Relaxed structures from a DFT study of the C vacancy at the Si core of the Frank partial of vacancy type in SiC (P63mc)

They can include metastable forms and reference structures, such as a clean host or a free molecule. Learned potentials proposed many of the starting structures, and made any amorphous part.

The defect in the dipole's cell (C359Si360, charge +2), relaxed in r2SCAN:
719
Lattice="15.9459 -19.0004 0.0069 16.0182 19.0004 0.1043 0 0 12.3107" pbc="T T T"
Si 21.267 -10.879 0.049
C 15.935 -9.073 0.032
C 21.254 -8.986 0.058
Si 19.473 -8.432 0.052
Si 24.796 -8.028 0.074
C 14.191 -6.492 0.05
C 19.48 -6.54 0.074
C 24.794 -6.145 0.076
Si 15.975 -5.933 0.068
Si 21.233 -5.861 0.078
Si 26.51 -5.247 0.083
C 16.023 -4.061 0.101
C 21.249 -3.985 0.097
C 10.705 -3.712 0.067
Si 17.782 -3.442 0.106
Si 12.543 -3.338 0.101
Si 22.981 -3.299 0.078
C 26.466 -3.278 0.087
C 17.861 -1.565 0.138
Si 21.306 -0.931 0.118
C 8.991 2.868 0.121
C 19.481 3.425 0.135
Si 21.227 4.006 0.11
Si 16.024 4.062 0.143
C 10.69 5.611 0.116
Si 7.122 5.752 0.069
C 21.275 5.849 0.097
C 16.01 5.934 0.117
Si 12.456 6.382 0.117
Si 17.766 6.577 0.106
C 7.13 7.662 0.069
C 12.467 8.263 0.098
C 17.769 8.465 0.087
Si 10.659 8.691 0.091
Si 15.99 9.084 0.09
C 10.66 10.579 0.075
C 12.687 -1.512 0.181
Si 10.976 -0.869 0.232
Si 16.117 -0.937 0.151
C 16.12 0.931 0.181
C 21.228 0.909 0.203
Si 14.38 1.553 0.201
Si 19.475 1.563 0.177
C 14.291 3.413 0.157
Si 10.733 3.751 0.153
C 11.042 0.919 0.291
Si 9.221 1.026 0.398
Si 6.36 0.231 1.227
C 7.997 -3.321 1.41
Si 4.462 -2.306 1.425
C 4.498 -0.357 1.352
Si 0.81 0.329 1.439
C 16.797 -16.748 1.479
C 18.626 -14.196 1.525
C 13.252 -14.023 1.508
Si 15.05 -13.476 1.519
C 15.047 -11.564 1.546
C 9.727 -11.124 1.519
Si 13.287 -10.828 1.539
C 7.944 -8.399 1.502
Si 11.512 -8.154 1.54
C 6.165 -5.679 1.48
Si 7.969 -5.228 1.465
C 2.632 -2.901 1.454
C 6.355 2.288 1.483
Si 2.679 2.882 1.476
Si 20.414 -13.514 1.552
C 20.405 -11.582 1.578
Si 18.612 -10.993 1.565
C 18.598 -9.093 1.583
C 13.264 -8.938 1.556
C 23.925 -8.735 1.608
Si 16.829 -8.457 1.579
Si 22.121 -8.294 1.601
C 16.84 -6.567 1.604
C 22.123 -6.413 1.615
C 11.515 -6.273 1.558
Si 18.603 -5.939 1.615
Si 13.334 -5.836 1.591
Si 23.871 -5.678 1.613
C 18.637 -4.063 1.64
C 13.392 -3.986 1.636
C 23.854 -3.824 1.619
Si 15.172 -3.421 1.646
Si 20.381 -3.411 1.643
Si 9.815 -3.013 1.61
Si 25.487 -2.876 1.624
C 29.114 -2.92 1.59
C 30.911 -0.299 1.563
C 27.431 2.575 1.569
Si 29.244 3.057 1.584
Si 8.041 3.312 1.634
Si 23.89 3.729 1.569
C 8.033 5.224 1.62
C 23.936 5.583 1.587
C 18.641 5.932 1.648
Si 25.753 5.98 1.605
Si 9.778 6.104 1.647
Si 20.412 6.509 1.636
C 9.798 7.991 1.631
Si 7.983 8.381 1.61
C 15.122 8.428 1.633
C 20.419 8.385 1.618
Si 23.997 8.714 1.609
Si 13.327 8.949 1.633
Si 18.655 9.079 1.623
C 13.318 10.852 1.615
C 18.643 10.975 1.608
Si 11.51 11.311 1.611
Si 22.203 11.412 1.603
Si 16.86 11.636 1.609
C 11.494 13.237 1.603
C 16.844 13.558 1.593
Si 13.223 14.097 1.597
Si 18.642 14.174 1.584
Si 14.984 16.76 1.573
C 15.27 -1.555 1.689
C 20.473 -1.542 1.672
Si 24.014 -0.961 1.664
Si 13.541 -0.916 1.718
Si 18.708 -0.945 1.681
Si 27.294 0.63 1.657
C 18.696 0.926 1.726
Si 21.98 1.531 1.74
Si 16.945 1.564 1.719
C 11.678 3.325 1.703
C 22.092 3.328 1.652
C 16.893 3.44 1.685
Si 13.406 3.995 1.692
Si 18.631 4.063 1.676
C 13.371 5.847 1.66
Si 15.122 6.542 1.653
C 9.947 -1.18 1.8
C 13.565 0.927 1.75
Si 11.824 1.509 1.804
C 8.763 -0.069 2.047
C 7.284 -0.561 2.614
Si 25.039 1.043 2.737
Si 7.181 -2.512 2.904
Si 3.578 0.308 2.925
C 14.069 -16.682 3.019
Si 15.9 -16.089 3.026
Si 8.846 -7.856 3.041
C 8.83 -5.957 3.021
Si 5.314 -4.949 3.012
C 5.347 -3.005 2.974
C 1.73 -0.322 2.968
C 3.596 2.24 3.006
Si 5.413 2.911 3.031
C 24.73 2.919 3.027
C 15.926 -14.166 3.054
Si 17.725 -13.551 3.068
Si 12.392 -13.302 3.052
C 17.722 -11.633 3.097
C 12.381 -11.394 3.074
Si 15.948 -10.966 3.091
Si 21.268 -10.88 3.125
Si 10.636 -10.581 3.062
C 15.936 -9.073 3.111
C 21.254 -8.988 3.132
C 10.598 -8.691 3.071
Si 14.177 -8.37 3.102
Si 19.471 -8.435 3.129
Si 24.798 -8.03 3.146
C 14.191 -6.492 3.128
C 24.798 -6.15 3.146
Si 15.975 -5.933 3.146
Si 10.657 -5.576 3.096
Si 26.517 -5.247 3.143
C 10.705 -3.712 3.145
C 26.485 -3.282 3.14
Si 28.188 -2.32 3.133
C 28.162 -0.259 3.125
Si 30.023 0.365 3.115
Si 26.582 3.323 3.116
C 5.389 4.876 3.083
C 26.6 5.227 3.145
Si 7.122 5.752 3.147
Si 23.083 6.305 3.132
C 7.13 7.662 3.146
C 23.081 8.18 3.143
C 21.306 10.839 3.143
Si 19.54 11.586 3.143
C 14.15 13.502 3.137
C 19.53 13.505 3.126
Si 15.934 14.191 3.13
C 15.909 16.121 3.113
Si 17.737 16.753 3.097
C 19.476 -6.546 3.15
Si 21.227 -5.87 3.159
C 16.022 -4.062 3.179
C 21.238 -4.003 3.176
Si 17.781 -3.443 3.185
Si 12.542 -3.339 3.179
Si 22.969 -3.334 3.171
C 17.861 -1.566 3.218
C 23.079 -1.458 3.198
Si 16.118 -0.938 3.23
Si 21.316 -0.948 3.237
C 8.99 2.868 3.198
C 14.292 3.412 3.234
C 19.498 3.417 3.213
Si 10.732 3.75 3.23
Si 21.25 3.982 3.217
Si 16.026 4.061 3.221
C 10.69 5.611 3.194
C 21.283 5.833 3.167
C 16.01 5.933 3.194
Si 12.456 6.381 3.195
Si 17.766 6.575 3.185
C 12.468 8.262 3.175
C 17.769 8.464 3.165
Si 10.659 8.69 3.168
Si 21.325 8.951 3.152
Si 15.99 9.083 3.168
C 10.662 10.577 3.15
C 15.975 10.986 3.151
Si 14.176 11.559 3.15
C 12.686 -1.513 3.259
Si 10.975 -0.869 3.309
C 16.123 0.929 3.257
C 21.352 0.897 3.316
Si 14.382 1.552 3.277
Si 19.543 1.555 3.266
C 11.041 0.919 3.368
Si 9.22 1.026 3.475
Si 6.36 0.231 4.305
C 4.498 -0.357 4.431
Si 7.969 -5.228 4.542
C 7.997 -3.321 4.487
C 2.632 -2.901 4.533
Si 4.462 -2.306 4.503
Si 0.816 0.328 4.523
C 25.365 0.362 4.476
C 16.799 -16.749 4.559
C 18.626 -14.196 4.603
C 13.242 -14.041 4.585
Si 15.043 -13.486 4.596
Si 20.414 -13.514 4.63
C 15.044 -11.57 4.623
C 9.73 -11.116 4.599
Si 18.612 -10.994 4.644
Si 13.288 -10.826 4.617
C 13.264 -8.936 4.633
C 7.944 -8.398 4.578
Si 11.512 -8.154 4.617
C 11.515 -6.272 4.634
C 6.164 -5.679 4.557
Si 27.274 0.5 4.637
C 6.355 2.288 4.561
Si 2.679 2.882 4.555
Si 23.899 3.733 4.622
C 23.947 5.593 4.642
C 20.406 -11.583 4.655
C 18.598 -9.094 4.662
C 23.926 -8.737 4.684
Si 16.828 -8.458 4.657
Si 22.117 -8.306 4.679
C 16.839 -6.569 4.682
C 22.114 -6.437 4.693
Si 18.602 -5.942 4.693
Si 13.334 -5.836 4.669
Si 23.861 -5.721 4.694
C 18.635 -4.066 4.718
C 13.391 -3.987 4.713
C 23.838 -3.904 4.696
Si 15.172 -3.422 4.723
Si 20.379 -3.413 4.724
Si 9.814 -3.013 4.687
Si 25.49 -2.988 4.695
C 29.121 -2.929 4.671
Si 24.219 -1.137 4.659
C 30.929 -0.301 4.65
C 27.389 2.505 4.652
Si 29.214 3.028 4.666
Si 8.041 3.312 4.712
C 22.105 3.334 4.741
C 8.033 5.224 4.698
C 13.371 5.846 4.737
C 18.643 5.929 4.722
Si 25.76 5.989 4.684
Si 9.778 6.103 4.725
Si 15.122 6.542 4.73
Si 20.415 6.504 4.707
C 9.799 7.989 4.709
Si 7.984 8.38 4.687
C 15.123 8.428 4.71
C 20.42 8.383 4.692
Si 23.998 8.714 4.683
Si 13.328 8.948 4.71
Si 18.656 9.078 4.699
C 13.318 10.852 4.692
C 18.644 10.975 4.685
Si 11.51 11.309 4.686
Si 22.203 11.412 4.68
Si 16.86 11.636 4.687
C 11.494 13.236 4.675
C 16.843 13.558 4.672
Si 13.224 14.093 4.675
Si 18.642 14.174 4.662
Si 14.99 16.758 4.655
C 15.268 -1.556 4.766
C 20.461 -1.547 4.764
Si 13.54 -0.916 4.795
Si 18.708 -0.946 4.764
C 13.564 0.926 4.825
C 18.713 0.923 4.794
Si 16.957 1.565 4.787
C 11.678 3.324 4.78
C 16.897 3.439 4.759
Si 13.405 3.994 4.768
Si 18.637 4.058 4.753
C 9.947 -1.18 4.878
Si 11.823 1.509 4.881
Si 22.208 1.495 4.929
C 8.763 -0.069 5.125
C 7.284 -0.561 5.692
Si 24.508 1.248 5.879
Si 7.181 -2.512 5.982
Si 3.578 0.307 6.006
C 14.056 -16.693 6.098
Si 15.891 -16.094 6.103
C 15.921 -14.171 6.132
Si 17.722 -13.553 6.146
Si 12.391 -13.301 6.128
Si 10.64 -10.576 6.139
C 10.599 -8.687 6.149
Si 8.846 -7.856 6.118
C 8.83 -5.957 6.098
Si 5.314 -4.949 6.09
C 5.347 -3.005 6.052
C 1.733 -0.323 6.05
C 3.596 2.24 6.085
Si 5.413 2.911 6.109
C 17.72 -11.635 6.175
C 12.385 -11.391 6.151
Si 15.946 -10.97 6.169
Si 21.267 -10.883 6.204
C 15.935 -9.075 6.189
C 21.253 -8.993 6.213
Si 14.176 -8.37 6.18
Si 19.472 -8.436 6.208
Si 24.8 -8.039 6.228
C 14.191 -6.492 6.206
C 19.476 -6.546 6.229
C 24.801 -6.166 6.23
Si 15.975 -5.934 6.224
Si 21.229 -5.871 6.234
Si 10.657 -5.576 6.173
Si 26.522 -5.265 6.228
C 10.705 -3.712 6.222
Si 22.981 -3.329 6.23
C 26.495 -3.329 6.227
Si 28.174 -2.337 6.209
C 23.143 -1.429 6.214
C 28.107 -0.278 6.181
Si 29.998 0.356 6.187
C 24.717 3.064 6.154
Si 26.564 3.316 6.194
C 5.389 4.876 6.162
C 26.609 5.234 6.217
Si 7.122 5.751 6.225
C 21.28 5.84 6.243
Si 23.081 6.309 6.199
C 7.13 7.661 6.224
C 23.082 8.184 6.216
C 17.769 8.465 6.241
Si 10.662 8.687 6.245
Si 21.325 8.952 6.227
Si 15.991 9.083 6.245
C 10.666 10.573 6.228
C 21.306 10.84 6.22
C 15.975 10.985 6.229
Si 14.176 11.557 6.229
Si 19.54 11.586 6.221
C 14.148 13.499 6.216
C 19.529 13.505 6.204
Si 15.933 14.19 6.209
C 15.91 16.119 6.194
Si 17.737 16.752 6.177
C 16.021 -4.062 6.257
C 21.244 -4.001 6.252
Si 17.78 -3.443 6.262
Si 12.542 -3.339 6.257
C 17.856 -1.567 6.295
C 12.685 -1.513 6.336
Si 16.116 -0.938 6.306
Si 21.344 -0.926 6.298
C 16.123 0.929 6.325
Si 14.382 1.552 6.349
Si 19.536 1.551 6.347
C 8.99 2.868 6.276
C 14.291 3.412 6.31
C 19.494 3.418 6.29
Si 10.732 3.75 6.308
Si 21.249 3.985 6.274
Si 16.025 4.061 6.295
C 10.69 5.611 6.271
C 16.01 5.933 6.27
Si 12.457 6.38 6.272
Si 17.767 6.575 6.259
C 12.47 8.26 6.253
Si 10.975 -0.87 6.387
C 11.041 0.919 6.445
C 21.277 0.908 6.409
Si 9.221 1.026 6.553
Si 6.36 0.23 7.384
C 4.498 -0.357 7.51
C 25.269 0.439 7.5
C 16.793 -16.752 7.636
C 6.164 -5.679 7.635
Si 7.969 -5.228 7.62
C 7.997 -3.322 7.565
C 2.631 -2.901 7.612
Si 4.461 -2.306 7.582
Si 0.805 0.326 7.599
C 6.355 2.288 7.639
Si 2.676 2.88 7.632
C 18.624 -14.198 7.681
C 13.238 -14.043 7.662
Si 15.04 -13.488 7.674
Si 20.413 -13.515 7.708
C 15.044 -11.572 7.702
C 20.404 -11.584 7.734
C 9.733 -11.111 7.675
Si 18.61 -10.996 7.721
Si 13.288 -10.826 7.694
C 18.598 -9.095 7.74
C 13.264 -8.936 7.712
Si 16.828 -8.459 7.735
C 7.944 -8.398 7.656
Si 11.512 -8.153 7.695
C 11.515 -6.272 7.713
Si 13.334 -5.836 7.747
Si 24.22 -1.12 7.71
C 30.908 -0.305 7.725
Si 27.206 0.527 7.672
C 27.373 2.511 7.729
Si 29.202 3.025 7.742
Si 23.879 3.793 7.704
C 23.938 5.632 7.734
Si 18.641 14.174 7.74
Si 14.982 16.756 7.733
C 23.926 -8.74 7.765
Si 22.118 -8.306 7.757
C 16.839 -6.569 7.76
C 22.115 -6.435 7.77
Si 18.602 -5.941 7.769
Si 23.863 -5.714 7.768
C 18.636 -4.065 7.795
C 13.391 -3.986 7.791
C 23.839 -3.891 7.769
Si 15.172 -3.421 7.801
Si 20.382 -3.412 7.794
Si 9.815 -3.013 7.765
Si 25.495 -2.981 7.765
C 29.114 -2.931 7.751
C 15.267 -1.555 7.843
C 20.473 -1.549 7.824
Si 18.711 -0.943 7.832
Si 8.041 3.312 7.789
C 16.889 3.44 7.835
C 22.09 3.356 7.818
Si 13.406 3.994 7.845
Si 18.629 4.062 7.821
C 8.033 5.224 7.776
C 13.372 5.846 7.815
C 18.641 5.933 7.798
Si 25.761 5.996 7.756
Si 9.779 6.103 7.803
Si 15.123 6.541 7.807
Si 20.412 6.513 7.778
C 9.8 7.99 7.787
Si 7.984 8.378 7.766
C 15.124 8.427 7.788
C 20.42 8.389 7.769
Si 23.998 8.714 7.759
Si 13.33 8.947 7.788
Si 18.655 9.081 7.775
C 13.32 10.849 7.771
C 18.643 10.976 7.763
Si 11.512 11.304 7.767
Si 22.203 11.412 7.757
Si 16.859 11.636 7.765
C 11.496 13.223 7.761
C 16.842 13.558 7.751
Si 13.221 14.091 7.755
Si 13.539 -0.916 7.872
C 13.565 0.927 7.9
C 18.677 0.924 7.865
Si 16.94 1.564 7.862
C 11.678 3.325 7.858
C 9.948 -1.18 7.955
Si 11.824 1.509 7.957
Si 22.14 1.515 7.983
C 8.764 -0.069 8.203
C 7.285 -0.561 8.77
Si 24.439 1.271 8.925
C 5.348 -3.006 9.13
Si 7.182 -2.512 9.06
C 1.724 -0.324 9.127
Si 3.575 0.307 9.083
C 14.049 -16.692 9.173
Si 15.887 -16.095 9.179
C 15.919 -14.172 9.209
Si 17.721 -13.554 9.223
Si 12.388 -13.302 9.203
C 12.383 -11.392 9.228
Si 15.945 -10.97 9.246
Si 10.639 -10.575 9.217
C 10.598 -8.687 9.228
Si 8.845 -7.856 9.196
C 8.83 -5.958 9.176
Si 5.314 -4.949 9.167
C 28.057 -0.269 9.244
C 3.595 2.239 9.162
Si 5.412 2.91 9.187
C 24.695 3.077 9.235
C 5.389 4.875 9.239
C 17.719 -11.635 9.253
Si 21.267 -10.882 9.282
C 15.935 -9.076 9.267
C 21.253 -8.991 9.291
Si 14.176 -8.37 9.259
Si 19.472 -8.435 9.285
Si 24.798 -8.034 9.307
C 14.191 -6.492 9.284
C 19.477 -6.545 9.306
C 24.797 -6.157 9.311
Si 15.975 -5.933 9.301
Si 21.23 -5.869 9.31
Si 10.657 -5.576 9.252
Si 26.52 -5.264 9.306
C 16.022 -4.061 9.334
C 21.244 -3.998 9.327
C 10.705 -3.712 9.3
Si 17.781 -3.442 9.338
Si 12.542 -3.338 9.334
Si 22.977 -3.32 9.299
C 26.489 -3.325 9.305
Si 28.162 -2.329 9.284
C 23.134 -1.415 9.279
Si 29.973 0.359 9.256
Si 26.553 3.318 9.267
Si 21.223 4.01 9.334
C 26.603 5.233 9.294
C 10.691 5.611 9.35
Si 7.122 5.751 9.303
C 16.01 5.934 9.349
C 21.273 5.857 9.32
Si 23.074 6.326 9.281
Si 12.457 6.381 9.35
Si 17.767 6.577 9.336
C 7.13 7.661 9.303
C 23.081 8.193 9.299
C 12.469 8.261 9.331
C 17.77 8.466 9.319
Si 10.661 8.689 9.324
Si 21.323 8.955 9.306
Si 15.991 9.083 9.323
C 10.663 10.576 9.309
C 21.305 10.842 9.299
C 15.974 10.986 9.307
Si 14.175 11.558 9.308
Si 19.539 11.587 9.299
C 14.146 13.502 9.298
C 19.529 13.505 9.282
Si 15.931 14.191 9.288
C 15.904 16.121 9.274
Si 17.733 16.752 9.255
C 17.858 -1.566 9.367
C 12.686 -1.512 9.414
Si 16.116 -0.936 9.382
Si 21.331 -0.927 9.36
C 16.115 0.93 9.406
Si 14.378 1.553 9.43
Si 19.49 1.556 9.405
C 8.991 2.868 9.354
C 14.29 3.413 9.389
C 19.478 3.424 9.363
Si 10.733 3.75 9.386
Si 16.023 4.062 9.372
Si 10.976 -0.869 9.465
C 11.043 0.919 9.523
C 21.22 0.909 9.456
Si 9.222 1.026 9.631
Si 6.361 0.23 10.46
C 7.998 -3.322 10.643
C 4.498 -0.357 10.586
C 25.271 0.415 10.587
C 16.793 -16.75 10.711
C 13.235 -14.044 10.74
C 7.944 -8.398 10.736
C 6.164 -5.679 10.713
Si 7.969 -5.228 10.698
C 2.631 -2.902 10.689
Si 4.462 -2.306 10.658
Si 0.799 0.328 10.676
C 6.355 2.288 10.716
Si 2.677 2.881 10.708
C 18.625 -14.198 10.758
Si 15.04 -13.488 10.752
Si 20.413 -13.514 10.785
C 15.042 -11.572 10.78
C 20.405 -11.583 10.812
C 9.731 -11.114 10.752
Si 18.611 -10.994 10.799
Si 13.286 -10.828 10.772
C 18.599 -9.093 10.818
C 13.263 -8.938 10.79
C 23.925 -8.735 10.844
Si 16.829 -8.457 10.812
Si 22.118 -8.3 10.834
Si 11.512 -8.154 10.774
C 16.84 -6.568 10.837
C 22.115 -6.427 10.849
C 11.515 -6.272 10.791
Si 18.603 -5.94 10.847
Si 13.334 -5.836 10.825
Si 23.859 -5.701 10.846
C 23.833 -3.868 10.85
Si 9.815 -3.013 10.843
Si 25.494 -2.975 10.841
C 29.102 -2.916 10.833
Si 24.198 -1.126 10.786
C 30.885 -0.301 10.802
Si 27.201 0.539 10.763
C 27.369 2.509 10.802
Si 29.203 3.027 10.817
Si 23.85 3.809 10.766
C 23.937 5.633 10.822
Si 25.763 5.994 10.835
Si 7.983 8.381 10.844
Si 23.997 8.715 10.842
C 13.317 10.853 10.849
C 18.643 10.976 10.841
Si 11.509 11.311 10.849
Si 22.203 11.412 10.836
Si 16.859 11.636 10.842
C 11.489 13.24 10.847
C 16.843 13.558 10.828
Si 13.218 14.099 10.835
Si 18.642 14.174 10.817
Si 14.974 16.759 10.812
C 18.637 -4.064 10.873
C 13.392 -3.986 10.869
Si 15.172 -3.42 10.878
Si 20.382 -3.412 10.87
C 15.27 -1.554 10.922
C 20.465 -1.548 10.892
Si 18.702 -0.943 10.907
C 18.67 0.926 10.946
Si 16.931 1.566 10.944
Si 8.041 3.312 10.867
C 11.678 3.325 10.936
C 16.887 3.441 10.916
C 22.06 3.385 10.88
Si 13.406 3.995 10.924
Si 18.625 4.065 10.899
C 8.033 5.224 10.854
C 13.372 5.847 10.893
C 18.64 5.934 10.879
Si 9.778 6.104 10.88
Si 15.122 6.542 10.885
Si 20.411 6.514 10.862
C 9.798 7.99 10.865
C 15.123 8.429 10.866
C 20.42 8.389 10.85
Si 13.327 8.949 10.866
Si 18.655 9.081 10.855
C 9.948 -1.18 11.033
Si 13.541 -0.915 10.951
C 13.565 0.928 10.982
Si 11.824 1.509 11.037
Si 22.029 1.551 10.978
C 8.764 -0.069 11.28
Si 24.244 1.378 11.674
C 7.284 -0.561 11.847
Si 7.182 -2.512 12.137
C 14.06 -16.682 12.249
Si 5.314 -4.949 12.245
C 5.348 -3.005 12.207
C 1.727 -0.323 12.2
Si 3.576 0.307 12.158
C 3.595 2.24 12.239
Si 15.896 -16.091 12.255
C 15.923 -14.169 12.286
Si 17.724 -13.552 12.3
Si 12.386 -13.307 12.283
C 17.721 -11.634 12.33
C 12.378 -11.397 12.306
Si 15.947 -10.967 12.323
Si 10.636 -10.579 12.296
C 10.598 -8.69 12.306
Si 14.176 -8.37 12.336
Si 8.846 -7.856 12.275
C 8.83 -5.957 12.254
Si 10.658 -5.576 12.329
Si 29.977 0.375 12.348
Si 5.413 2.911 12.264
C 24.696 3.006 12.324
Si 26.57 3.297 12.344
C 5.389 4.876 12.316
C 15.907 16.121 12.347
Si 17.735 16.752 12.33
Si 28.153 -2.312 12.373
C 23.119 -1.373 12.361
C 28.005 -0.243 12.355
C 26.593 5.214 12.372
Si 23.077 6.314 12.377
C 23.081 8.185 12.381
Si 21.324 8.952 12.387
C 21.306 10.84 12.377
C 15.975 10.986 12.385
Si 14.176 11.559 12.384
Si 19.54 11.586 12.377
C 14.149 13.503 12.372
C 19.53 13.505 12.359
Si 15.933 14.191 12.364
